{"formula": "bare Ru(0001)", "case": "bis(tert-butylimido)bis(dimethylamido)molybdenum adsorbed, 1.57 nm² cell", "xc": "r2SCAN+rVV10", "shortest distance from the molecule's N to the surface's Ru [Å]": 2.13, "shortest distance from the molecule's Mo to the surface's Ru [Å]": 2.86, "elongation of the molecule's most stretched Mo-N bond on adsorption [%]": 6, "net Bader charge of the adsorbed molecule [e]": -0.20}